Within r²SCAN, Mg on Si's site next to a vacancy of Si in 4H-SiC [P63mc] (on the quasi-cubic site of Si and the quasi-cubic site of Si, net spin 1 μB at charge +1 and 0 μB at charge 0) (remark: the spin is unsure; may be a broken-symmetry spin state; the same atoms are lower as another defect; such energies were too low in their lab check) is found to have a vertical emission energy if radiative (electron capture at charge +1) of 2.23 eV and a vertical photoionization energy (hole release from charge +1) of 0.38 eV.

Au on Al's site in wurtzite AlN [P63mc] (net spin 2 μB at charge 0 and 1 μB at charge -1) was studied in HISS (remark: such values missed their lab check), where its vertical emission energy if radiative (electron capture at charge 0) equals 3.65 eV, its vertical photoionization energy (electron release from charge -1) equals 4.83 eV, its vertical emission energy if radiative (hole capture at charge -1) equals 1.79 eV and its vertical photoionization energy (hole release from charge 0) equals 2.97 eV.

Within HSE, F on O's site next to Hf on Si's site in α-quartz SiO2 [P3221] (net spin 1 μB at charge 0 and 0 μB at charge -1, in a metastable form at charge 0) (remark: one charge is never the lowest (negative U); it has rearranged away from the named sites; such energies were too low in their lab check) is found to have a vertical emission energy if radiative (electron capture at charge 0) of 0.33 eV, a vertical photoionization energy (electron release from charge -1) of 5.35 eV, a vertical emission energy if radiative (hole capture at charge -1) of 2.47 eV and a vertical photoionization energy (hole release from charge 0) of 7.49 eV.

Within DD-r²SCAN, W on Hf's site next to a vacancy of O in monoclinic HfO2 [P21/c] (on the O site with 4 Hf neighbours at a mean 2.20 Å, net spin 2 μB at charge +2 and 1 μB at charge +1, in a metastable form at charge +2) (remark: the host also self-traps holes; such values missed their lab check) is found to have a vertical emission energy if radiative (hole capture at charge +1) of 2.49 eV and a vertical photoionization energy (hole release from charge +2) of 4.71 eV.

Within HSE, As on Si's site next to interstitial Si in diamond cubic Si [Fd-3m] (net spin 0 μB at charge +3 and 1 μB at charge +2) (remark: one charge is never the lowest (negative U); the pair isn't bound at some charges; such energies were too low in their lab check) is found to have a vertical emission energy if radiative (electron capture at charge +3) of 0.65 eV and a vertical photoionization energy (hole release from charge +3) of 0.49 eV.

A vacancy of Y in cubic Y2O3 [Ia-3] (on the Y site with 6 O neighbours at a mean 2.28 Å, net spin 1 μB at charge -2 and 0 μB at charge -3) was studied in HISS (remark: one charge is never the lowest (negative U); the host also self-traps holes; such values missed their lab check), where its vertical emission energy if radiative (hole capture at charge -3) equals 0.81 eV and its vertical photoionization energy (hole release from charge -2) equals 3.69 eV.

Within HISS, a complex of Hf-site Ga and an O vacancy in ordered Hf0.5Zr0.5O2 [No. 7] (at an O site coordinated by 2 Hf and 1 Zr (mean distance 2.11 Å), magnetic moment 1 μB in charge state +2 and 0 μB in charge state +1) (remark: such values missed their lab check) is found to have a vertical emission energy if radiative (electron capture at charge +2) of 3.84 eV.

Within r²SCAN, N on O's site in cubic Sc2O3 [Ia-3] (net spin 2 μB at charge +3 and 1 μB at charge +2) (remark: one charge is never the lowest (negative U); such energies were too low in their lab check) is found to have a vertical emission energy if radiative (electron capture at charge +3) of 2.78 eV and a vertical photoionization energy (hole release from charge +3) of 1.65 eV.